First-principles data

At the r2SCAN+rVV10 level, a v_{In}^{×} center in GaIn2LiSb2Te2 (space group P-4m2, No. 115) (in the indium-rich limit) shows an E_f of 2.8 eV.
At the r2SCAN meta-GGA level, a neutral O vacancy in Tb2Ge2O7 (space group P41212) (O-rich) shows an E_f of 3.8 eV.
At the r2SCAN meta-GGA level, a v_{O}^{×} center in ordered W0.5Mo0.5O3 (space group P-1, No. 2) (in the oxygen-rich limit) shows an E_f of 3.1 eV.
At the r2SCAN meta-GGA level, a v_{Zn}^{×} center in ZGP (space group P-4m2, No. 115) (in the zinc-rich limit) shows an E_f of 2.8 eV.
At the r2SCANh level, a v_{O}^{×} center in wolframite-type indium orthoniobate (in the oxygen-rich limit) shows an E_f of 4.8 eV.
At the r2SCAN meta-GGA level, a v_{Bi}^{×} center in rhombohedral AlBiO3 (space group R3c, No. 161) (in the bismuth-rich limit) shows an E_f of 6.5 eV.
At the r2SCAN meta-GGA level, a v_{N}^{×} center in Y4N3F3 (space group I2_13, No. 199) (in the nitrogen-rich limit) shows an E_f of 3.7 eV.
At the r2SCAN meta-GGA level, a v_{Se}^{×} center in CdMgSr2As2Se (space group P2/m, No. 10) (in the selenium-rich limit) shows an E_f of 5.1 eV.
At the r2SCAN meta-GGA level, a v_{Fe}^{×} center in Al7Ga2Fe35Si26 (space group R-3, No. 148) (in the iron-rich limit) shows an E_f of 0.3 eV.
According to r2SCAN+rVV10, a neutral Zn vacancy in Cs7Zn12InSe16 (space group P1) (Zn-rich) has an E_f of 0.3 eV.
According to r2SCAN meta-GGA, a v_{O}^{×} center in TiHfCa2O6 (space group R3, No. 146) (in the oxygen-rich limit) has an E_f of 6.6 eV.
According to r2SCAN meta-GGA, a neutral O vacancy in MgMo2O7 (space group C2/c) (O-rich) has an E_f of 4.3 eV.
At the r2SCAN meta-GGA level, a v_{O}^{×} center in AlLaGe3O9 (space group R-3, No. 148) (in the oxygen-rich limit) shows an E_f of 4.2 eV.
According to r2SCAN meta-GGA, a neutral Cu vacancy in La2CuAu3 (space group Imm2) (Cu-rich) has an E_f of 0.4 eV.
At the r2SCAN meta-GGA level, a v_{Fe}^{×} center in AlFeRh2 (space group Fm-3m, No. 225) (in the iron-rich limit) shows an E_f of 0.5 eV.
According to r2SCAN+U, a Va_{V}^{×} center in VAl2Li2O5 (space group C2/m, No. 12) (in the vanadium-rich limit) has an E_f of -0.3 eV.
According to r2SCAN meta-GGA, a v_{Ni}^{×} center in Al6Ni9Si10 (space group R3m, No. 160) (in the nickel-rich limit) has an E_f of 1.4 eV.
At the r2SCAN meta-GGA level, a v_{Al}^{×} center in Al2Y2C3 (space group R-3m, No. 166) (in the aluminum-rich limit) shows an E_f of 4.0 eV.
According to r2SCAN+rVV10, a v_{Ag}^{×} center in HfAg2Tl2Te4 (space group P4_2/mcm, No. 132) (in the silver-rich limit) has an E_f of 0.9 eV.
At the r2SCAN+rVV10 level, a neutral Bi vacancy in BiScS3 (space group Fddd) (Bi-rich) shows an E_f of 3.3 eV.
At the r2SCAN meta-GGA level, a v_{N}^{×} center in ZrAl2MgN4 (space group R-3m, No. 166) (in the nitrogen-rich limit) shows an E_f of 3.9 eV.
At the r2SCAN meta-GGA level, a neutral Bi vacancy in LaBi7Sc7SbO24 (space group R3) (Bi-rich) shows an E_f of -1.0 eV.
At the r2SCAN meta-GGA level, a v_{N}^{×} center in CuBaN (space group C2/c, No. 15) (in the nitrogen-rich limit) shows an E_f of 1.9 eV.
According to r2SCAN meta-GGA, a v_{Pt}^{×} center in Pt3YLi2 (space group P6/mmm, No. 191) (in the platinum-rich limit) has an E_f of 2.2 eV.
At the r2SCAN meta-GGA level, a v_{N}^{×} center in HfTmN2 (space group Fd-3m, No. 227) (in the nitrogen-rich limit) shows an E_f of 4.6 eV.
At the r2SCAN meta-GGA level, a v_{Ni}^{×} center in Pd2NiHf (space group P6_3/mmc, No. 194) (in the nickel-rich limit) shows an E_f of 1.7 eV.
At the r2SCAN+U level, a neutral O vacancy in Sr6MgFe2WO14 (space group C2) (O-rich) shows an E_f of 0.9 eV.
According to r2SCAN meta-GGA, a v_{O}^{×} center in NbTa2CoBa4O12 (space group R-3m, No. 166) (in the oxygen-rich limit) has an E_f of 6.1 eV.
According to r2SCAN+rVV10, a v_{Br}^{×} center in Ba4AsTe2Br (space group Cmmm, No. 65) (in the bromine-rich limit) has an E_f of 4.3 eV.
At the r2SCAN meta-GGA level, a v_{Ag}^{×} center in Hg2AgZr5 (space group P4_2/mcm, No. 132) (in the silver-rich limit) shows an E_f of 1.4 eV.
At the r2SCAN meta-GGA level, a v_{Co}^{×} center in Al3Co5Ge2 (space group R-3m, No. 166) (in the cobalt-rich limit) shows an E_f of 0.6 eV.
At the r2SCAN+rVV10 level, a v_{Se}^{×} center in LaSr3AsSe3 (space group I-43m, No. 217) (in the selenium-rich limit) shows an E_f of 5.0 eV.